4H-silicon carbide, oxygen at an interstitial site paired with a missing silicon atom (O$_\text{i}$–v$_\text{Si}$), 4H polytype, charge -1, spin 1/2, on the hexagonal site of Si, about Cs symmetry, nucleus: C with 4 Si at 1.87 to 1.89 Å, 2.87 Å from the atom with the most spin, mean of 2 alike; PBEsol on HSE06 geometries; carbon-13 contact hyperfine coupling: 16.1 MHz; ¹³C anisotropic hyperfine parameter b (A∥ = a + 2b): 3.08 MHz; Voronoi atomic spin population ρ: 0.032 electrons
cubic diamond (carbon), lattice vacancy (VC), charge +1, spin 1/2, about C2v symmetry, nucleus: C with 4 C at 1.53 to 1.55 Å, 2.42 Å from the atom with the most spin, mean of 2 alike; DD-PBE0 on HSE06 geometries; carbon-13 contact hyperfine coupling: 25.0 MHz; ¹³C anisotropic hyperfine parameter b (A∥ = a + 2b): 4.08 MHz; Voronoi atomic spin population ρ: 0.031 electrons
monoclinic HfO2 [P21/c], C on O's site next to a vacancy of O, charge +1, spin 1/2, on the O site with 4 Hf at a mean 2.20 Å and the O site with 3 Hf at a mean 2.08 Å, about C1 symmetry, nucleus: C with 4 Hf at 2.12 to 2.37 Å, part of the defect and with the most spin; r2SCAN on HSE06 geometries (remark: this charge is never the stable one; in a test radical the isotropic part was over 25% off the all-electron value); carbon-13 contact hyperfine coupling: 79.7 MHz; ¹³C anisotropic hyperfine parameter b (A∥ = a + 2b): 59.5 MHz